DFT results

ZnAgCr4Te8 (#216); PBEsol+DMFT; largest lasting moment of a d shell in the paramagnet 3.454 μB; largest instantaneous moment of a d shell 3.654 μB
C12H20CoN2O12 (#12); PBEsol+DMFT; largest lasting moment of a d shell in the paramagnet 2.878 μB; largest instantaneous moment of a d shell 2.898 μB
SrMnSb (P4/nmm), at 4.5 GPa; PBEsol+DMFT; largest lasting moment of a d shell in the paramagnet 3.491 μB; largest instantaneous moment of a d shell 3.609 μB
YMnFeSi2 (F222), at 12 GPa; PBEsol+DMFT; largest lasting moment of a d shell in the paramagnet 1.652 μB; largest instantaneous moment of a d shell 2.401 μB
Mo2Fe3Co (P63/mmc); PBEsol+DMFT; largest lasting moment of a d shell in the paramagnet 0.726 μB; largest instantaneous moment of a d shell 1.919 μB; mass enhancement of the quasiparticles 1.704
CrTi3B4 (#166); PBEsol+DMFT; largest lasting moment of a d shell in the paramagnet 0.113 μB; largest instantaneous moment of a d shell 1.808 μB; mass enhancement of the quasiparticles 1.087
GaMgCo2Ir2Ti2 (#115); PBEsol+DMFT; largest lasting moment of a d shell in the paramagnet 0.476 μB; largest instantaneous moment of a d shell 1.565 μB; mass enhancement of the quasiparticles 1.722
V8Ag (I4/mmm); PBEsol+DMFT; largest lasting moment of a d shell in the paramagnet 0.268 μB; largest instantaneous moment of a d shell 1.939 μB; mass enhancement of the quasiparticles 1.328
Sn2InPd3 (#187); PBEsol+DMFT; largest lasting moment of a d shell in the paramagnet 0.022 μB; largest instantaneous moment of a d shell 0.685 μB; mass enhancement of the quasiparticles 1.012
BiSnNi (#166); PBEsol+DMFT; largest lasting moment of a d shell in the paramagnet 0.021 μB; largest instantaneous moment of a d shell 0.940 μB; mass enhancement of the quasiparticles 1.096
Co3TaB2 (#191); PBEsol+DMFT; largest lasting moment of a d shell in the paramagnet 0.091 μB; largest instantaneous moment of a d shell 1.408 μB; mass enhancement of the quasiparticles 1.202
MoSnS4, ultrathin sheet, +3.2% equibiaxial in-plane strain; PBEsol+DMFT; largest lasting moment of a d shell in the paramagnet 0.078 μB; largest instantaneous moment of a d shell 1.773 μB
Al3Cu6NbTi2 (#123); PBEsol+DMFT; largest lasting moment of a d shell in the paramagnet 0.452 μB; largest instantaneous moment of a d shell 1.762 μB; mass enhancement of the quasiparticles 1.335
NiInSb (#216); PBEsol+DMFT; largest lasting moment of a d shell in the paramagnet 0.046 μB; largest instantaneous moment of a d shell 0.954 μB; mass enhancement of the quasiparticles 1.167
CoMn4Ti5 (#123); PBEsol+DMFT; largest lasting moment of a d shell in the paramagnet 0.475 μB; largest instantaneous moment of a d shell 1.972 μB; mass enhancement of the quasiparticles 1.390
In3Ru (#136), +3% (110) biaxial strain, out-of-plane dimension fixed; PBEsol+DMFT; largest lasting moment of a d shell in the paramagnet 0.050 μB; largest instantaneous moment of a d shell 1.468 μB
Ba2PdNiSb2 (P-6m2), +1.2% biaxial strain in the (0001) plane; PBEsol+DMFT; largest lasting moment of a d shell in the paramagnet 0.632 μB; largest instantaneous moment of a d shell 1.006 μB; mass enhancement of the quasiparticles 2.739
Ti2V2C3N (R-3m); PBEsol+DMFT; largest lasting moment of a d shell in the paramagnet 0.140 μB; largest instantaneous moment of a d shell 1.735 μB; mass enhancement of the quasiparticles 1.180
CrHfN (#129); PBEsol+DMFT; largest lasting moment of a d shell in the paramagnet 0.338 μB; largest instantaneous moment of a d shell 2.013 μB; mass enhancement of the quasiparticles 1.382
CrZr5N6 (#12), at the lattice parameters of Ti5CrN6; PBEsol+DMFT; largest lasting moment of a d shell in the paramagnet 1.197 μB; largest instantaneous moment of a d shell 2.075 μB; mass enhancement of the quasiparticles 1.775
Zn2GeVP4 (#82); PBEsol+DMFT; largest lasting moment of a d shell in the paramagnet 1.034 μB; largest instantaneous moment of a d shell 2.015 μB; mass enhancement of the quasiparticles 2.172
Na2SiMoN4 (#82), ε_biax = +4.5% in the (001) plane; PBEsol+DMFT; largest lasting moment of a d shell in the paramagnet 0.000 μB; largest instantaneous moment of a d shell 1.653 μB
WNi4Al3 (I4/mmm), -1% uniaxial strain along [001]; PBEsol+DMFT; largest lasting moment of a d shell in the paramagnet 0.042 μB; largest instantaneous moment of a d shell 0.988 μB; mass enhancement of the quasiparticles 1.167
Fe3Co3Pd2 (Fmmm); PBEsol+DMFT; largest lasting moment of a d shell in the paramagnet 2.394 μB; largest instantaneous moment of a d shell 2.686 μB